DFT results

formula  system  theory  remark  Bader charge of Mo (ground state) [e]  Bader charge of Mo (with the core hole, counting its charge) [e]
bare Mo(110)  surface Mo atom (bonded to 10 Mo, and to Si of the adsorbate; level with the adsorbate-free surface's top heavy atom) beside reacted SiH2Cl2 (split into SiH2 (on Mo) and 2 × Cl (on Mo)), coverage 0.89 per nm²  r2SCAN on r2SCAN+rVV10 geometries  other products may be lower  -0.01  -0.49